DFT results

Crystal & Case & Theory & Remark & E$_{seg}$ vs. substitutional solute in bulk Cu (E$_{seg}$ < 0: segregation favored) [eV] \\
\hline
sigma-5 (310)[001] symmetric tilt grain boundary in fcc Cu with Ag impurity & substituting for Cu 1.6 Å from the boundary plane, one solute atom per 0.81 nm² & DFT (r2SCAN) & this method missed its lab check & -0.23 \\